With DFT-r2SCAN, we obtain for Sc4CoNi2 [No. 166] a cell volume per atom of 17 Å³ per atom.

Calculations on Cs2NaCrF6 [R-3m] with r2SCAN+rVV10 yield an enthalpy of formation of -3.2 eV atom⁻¹.

Calculations on Mg32Rh31Si32P [Cm] with DFT-r2SCAN yield a D_calc of 5.51 g/cc, an energy above the convex hull of competing phases of 19 meV per atom, a cohesive energy per atom of 4.64 eV atom⁻¹ and an electronic DOS g(EF) of 0.35 per eV per atom.

With DFT-r2SCAN, we obtain for Hf2CuN(010) surface [No. 63] an E_surf of 2.1 J m⁻².

Calculations on zinc-blende GaN [No. 216] with DFT-r2SCAN yield a total magnetic moment per atom of 0.0 Bohr magnetons per atom.

With DFT-HSE06, we obtain for Zn2GeSiAs4 [No. 82] a computed min. direct gap of 1.52 eV and a computed energy gap including spin-orbit interaction of 1.33 eV.

Calculations on WNiP2 [No. 194] with DFT-r2SCAN yield a shear modulus of 122 GPa and an E of 306 GPa.

Calculations on Sc7Ru2Te2 [No. 44] with r2SCAN+rVV10 (remark: the magnetic order is undecided) yield a total magnetic moment per atom of 0.0 Bohr magnetons per atom.

With DFT-r2SCAN, we obtain for Ta4Ga2C [No. 55] a shear modulus of 119 GPa and an E of 298 GPa.

Calculations on Ag7BiCr8Zr8S32 [No. 42] with DFT-r2SCAN (remark: the magnetic order is undecided) yield a maximum atomic magnetic moment μ_max of 2.89 Bohr magnetons, a volume magnetization μ0M of 0.25 T, a magnitude of the spin polarization at the Fermi level of 55 % and a FM stabilisation energy against the most favourable competing order of 2 meV per magnetic atom.

Calculations on RbZr2Sb3O12 [R-3c] with a fit to the RPA's screening (on r2SCAN's bands) yield a screening wave vector of 1.23 Å⁻¹.

Calculations on the (111) surface of Au3Zn [Pm-3m] with RPBE yield an Ead of H using RPBE of 0.27 eV, an adsorption energy of OH calculated with the RPBE functional of 0.65 eV and an energy of adsorption of H minus that of OH using the Hammer–Hansen–Nørskov revised PBE (RPBE) functional of -0.38 eV.